fluorinated monoclinic HfO2(-111), with 18.3 F per nm², reaction Hf(dmae)* + F* + Hdmae(g) → Hf(dmae)2* + HF(g) (dmae = 2-dimethylaminoethoxide) at a top Hf atom (originally bonded to 6 F; already out on the surface, 6.3 Å from its lattice site), in a rebuilt form of the surface, 1.31 nm² cell
functional: ωB97M-V//r2SCAN+rVV10
remark: not checked against measurements; includes a rearrangement of the surface; the last uptake includes an O atom's return to its site; the surface has many rebuilt forms, and lower ones may exist; the surface is metastable, as it has a lower form
reaction energy of the ligand's uptake: -0.98 eV